With r2SCAN+rVV10, we obtain for LaYbAsTe [P4/mmm] a calculated density of 7.15 g cm⁻³, a decomposition energy ΔEd (compound minus competing phases) of 53 meV atom⁻¹, an atomization energy per atom of 4.80 eV atom⁻¹ and a density of states at the Fermi level of 0.71 per eV per atom. Calculations on La2GeS [R-3m, #166] with r2SCAN+rVV10 yield a calculated density of 5.63 g cm⁻³, a decomposition energy ΔEd (compound minus competing phases) of 37 meV atom⁻¹, an atomization energy per atom of 5.62 eV atom⁻¹ and a density of states at the Fermi level of 0.23 per eV per atom.